{"compound": "beta-Li₃PO₄", "system": "gap: HSE06, wavelength: 589, thickness: 500", "method": "r2SCAN with independent particles and HSE06's gap, at 589 nm", "n at 589 nm (for ħω < direct E_g)": 1.57, "refractive-index anisotropy Δn at 589 nm (when below the direct energy gap)": 0.003}